Computed values

NaPbF3 in P63 by DFT-HSE06 -> computed band-gap energy 5.71 eV
Ca2YO3 in C2/m by DFT-r2SCAN -> magnetic moment 0.00 μB/atom
Th2Al2C3 in Pnnm by DFT-r2SCAN -> mean atomic volume 15.8 A^3/atom
Mg2Ni3Ge in R-3m by r²SCAN, from the optical spectrum -> free-carrier plasma frequency ωp 4.01 eV
LaAuAl4Si2 in R-3m by DFT-PBEsol -> e-ph-limited resistivity at room temperature, minimised over current direction 13.02 uOhm cm, resistivity anisotropy ρ_max/ρ_min 3.30, ρph(77 K) from Ziman's resistivity formula 2.00 uOhm cm, temperature coefficient of the phonon-limited resistivity at room temperature 0.39 % per K, electron momentum relaxation time at room temperature (Drude model) 19.3 fs, plasma frequency (PBEsol) 3.86 eV
NaBeAlN2 in P2/m by DFT-r2SCAN -> static dielectric constant ε0 9.4
Cs4PbSe3 in Cm by DFT-PBE -> ΔEf -0.92 eV per atom
Li2In3 in P4/mmm by DFT-r2SCAN -> magnetic moment 0.00 μB/atom
Tl2SnF4 in Fmm2 by G0W0 with spin-orbit coupling -> computed band-gap energy 3.90 eV
LiY2AgS4 in C2/m by DFT-r2SCAN -> ε_inf 6.04, frequency of the lowest-lying optical mode 24 cm^-1, highest zone-centre vibrational frequency including the LO shift 339 cm^-1, in-phase vibration frequency of Ag and its periodic replicas 46 cm^-1
CdGe2S4 in I-4 by r²SCAN+rVV10 -> mean atomic volume 22.8 A^3/atom
CsNi2CoO6 in P-31m by r²SCAN+U -> magnetic moment 0.00 μB/atom
Re2O5(SO4)2 in Pbcm by r²SCAN+rVV10 (remark: without LO-TO splitting) -> highest-frequency Γ mode without LO–TO splitting 1417 cm^-1
Zr3N in P6322 by DFT-r2SCAN -> crystal density 6.52 g cm⁻³, formation energy with respect to competing phases -4 meV atom⁻¹, atomisation energy per atom 6.50 eV per atom, total DOS at the Fermi energy 0.39 per eV per atom
TiIrP in F-43m by r²SCAN+rVV10 -> static dielectric constant ε0 23.1
ThTe in P-6m2 by DFT-r2SCAN -> computed band-gap energy 0.00 eV